Computed values

compound  symmetry  method  result
Hf5Os6Ga2  I4/mmm  DFT (r2SCAN)  mass per unit volume 16.93 g/cm³; E_hull (compound itself excluded from the hull) -1 meV/atom; E_coh 7.29 eV atom⁻¹; electronic DOS g(E_F) 0.08 per eV per atom
KSr4Ti2Ta6Ru16Sn8  I4mm  r2SCAN+rVV10  formation enthalpy -0.49 eV atom⁻¹